{"compound": "ZnTe (zinc telluride)", "space_group": "#216", "system": "Pt-on-Zn substitution (Pt_Zn)", "method": "DFT-HSE06", "closest platinum–tellurium distance, charge state +1 [angstrom]": 2.61, "platinum displacement from the lattice site in the +1 charge state [angstrom]": 0.16, "closest platinum–tellurium distance, charge state 0 [angstrom]": 2.58, "platinum displacement from the lattice site in the 0 charge state [angstrom]": 0.22, "closest platinum–tellurium distance, charge state -1 [angstrom]": 2.60, "platinum displacement from the lattice site in the -1 charge state [angstrom]": 0.10}
{"compound": "alpha-aluminium oxide", "space_group": "#167", "system": "N–Ca complex (N_O–Ca_Al), most favourable atomic arrangement for each defect charge", "method": "DD-r²SCAN", "remark": "the pair may not be bound; not checked against measurements", "relaxation volume ΔV_rel of the -2 charge state, Fermi energy at the valence band edge [Å^3]": 16.8, "relaxation volume (charge state -2, electron reservoir at the CBM) [Å^3]": 0.8, "slope of defect formation energy vs. (001) biaxial tensile strain, charge state -2, Fermi level at VBM [meV/%]": -718, "rate of change of the formation energy with uniaxial-stress tensile strain along [100], q = -2, Fermi energy at the valence band edge, lowest value over orientations [meV/%]": -256, "maximum strain derivative of the defect formation energy over orientations, uniaxial tension along [100], charge state -2, Fermi level at the VBM [meV/%]": -250}